* BaZnO2 in #63: GGA-PBEsol ε_s 19.5
* HgMg3S2Se2 in Pmm2: GGA-PBEsol ε_s 9.7
* ZnAlSbTe in R3m, -1% uniaxial strain along [1-100]: GGA-PBEsol (remark: doubtful) ε_s 12.5
* Mg2SiO4 in #36, at 15 GPa: r²SCAN ε_s 11.7; vs observed: Mg2SiO4 (forsterite, Pnma) at ambient pressure: static permittivity = 6.22 (298 K, at 1 MHz)
* brownmillerite-type Sr2In2O5, +2.4% biaxial strain in the (100) plane: GGA-PBEsol (remark: doubtful) ε_s 14.9
* orthorhombic LaGaO3 in Pnma, +1.5% biaxial strain in the (001) plane, other dimensions held: r²SCAN ε_s 29.9; vs observed: unstrained LaGaO3 (distorted perovskite, Pnma): static permittivity = 25
* BeZnSe2 in #33: GGA-PBEsol ε_s 9.0
* Cs2Ag2ZrS3Se in #1: r²SCAN ε_s 8.5
* HfZr2N4 in #8: r²SCAN (remark: doubtful) ε_s 48.3
* Na2LiInBr2Cl4 in P1, -0.8% uniaxial strain along [100]: r²SCAN ε_s 6.4
* Ti2SiGeO8 in #119: r²SCAN+D3(BJ)-ATM ε_s 31.4
* CsRbK2O4 in #5: r²SCAN ε_s 7.1